Compound	Symmetry	Case	Functional	Largest paramagnetic-state d-shell local moment at long times [μB]	Largest instantaneous d-shell moment m_inst [μB]	Quasiparticle mass enhancement factor m*/mb
Co2Pt5Ni3	C2/m, #12	(100) face, 8.1 Å thick	PBEsol+DMFT	1.723	1.953	3.123
Co	Fm-3m	-	PBEsol+DMFT	0.603	1.575	1.964